Calculated properties

rhombohedral La5Th3Ge6 (3-2-12) (R3, No. 146) by r2SCAN -> surface energy per unit area 1.07 J/m^2
cubic DyOF (331) (F-43m, No. 216) by r2SCAN -> surface energy per unit area 1.11 J/m^2